Calculated properties

splitting of an acac ligand from adsorbed Ru(acac)3, giving adsorbed Ru(acac)2 and co-adsorbed acac, on the ruthenium (10$\bar{1}$5) surface precovered with 4.1 CH$_{3}$ per square nanometre, 1.69 nm² cell, acac: acetylacetonate by optB88-vdW//rev-vdW-DF2 (remark: the same calculation in rev-vdW-DF2 missed its lab check on clean surfaces' barriers) => energy barrier for the surface reaction from the adsorbed initial state 0.27 eV, transition-state energy relative to that on the clean surface, both referenced to the gas phase 1.81 eV
Al(hfac)(CH$_{3}$)* → Al(CH$_{3}$)* + hfac* on Rh(100), hfac: hexafluoroacetylacetonate by optB88-vdW//rev-vdW-DF2 (remark: the same calculation in rev-vdW-DF2 missed its lab check) => energy barrier for the surface reaction from the adsorbed initial state 1.15 eV
on Ir(100), the step Ir(CF$_{3}$C(O)CC(CF$_{3}$)O)(a) → Ir(a) + CF$_{3}$C(O)CC(CF$_{3}$)O(a) by RPBE//rev-vdW-DF2 => energy barrier for the surface reaction from the adsorbed initial state 0.82 eV
cyclo[CH(SiI)CHCHCHCH]* → Cp(ads) + SiI* on the Co/Si-terminated (110) surface of CoSi$_{2}$ by r2SCAN+rVV10//rev-vdW-DF2 (remark: the same calculation in rev-vdW-DF2 missed its lab check) => energy barrier for the surface reaction from the adsorbed initial state 0.80 eV